* NaMgBO₃ in C2/c, Li_Na defect, on 1 of 6 sublattice sites: r2SCAN unit-cell parameter a 4.982 Å, lattice parameter b 8.788 Å, cell parameter along the c axis 5.478 Å, average distance from the impurity site to the 8 nearest atoms 2.403 Å, lattice volume change on a per-atom basis -0.873 %
* HfPtGe₂ in Pmn2₁, (100) face, d_slab = 7.6 Å: PBE E_vac − EF 4.34 eV
* TiSnS₃Se in Ima2, neutral Sn_Se defect, 24-site supercell: PBEsol DOS within ~0.4 eV of EF 0.325 states/eV per atom
* MoSiC₂ in P3m1, (112̄0) face, d_slab = 7.8 Å: r2SCAN DOS within ~0.2 eV of EF 0.444 states/eV per atom
* HfSnSe3Te in Cm, sheet, 1 layer: LDA (remark: doubtful) E_vac − EF 5.66 eV
* rock-salt LaAs, Zr_La defect, on 1 of 27 sublattice sites: PBEsol (remark: doubtful) substitution energy 0.87 eV
* Sr₂PbTiO₆ in P4mm: PBEsol theoretical largest eigenvalue gap in the neighborhood of the Fermi level 0.533 eV, theoretical E_LUMO − E_HOMO 0.533 eV
* CrCl3 in P3212, sheet, 1 layer: LDA net spin moment 0.75 μB per atom